Calculated properties

LaCuAlGe$_2$ [No. 119] by DFT (r2SCAN) → wavelength at the reflectance minimum 420 nm, minimum reflectance of the dip 50 %
La$_2$Ga$_3$Si [No. 69] by DFT (r2SCAN) → wavelength at the reflectance minimum 510 nm, minimum reflectance of the dip 42 %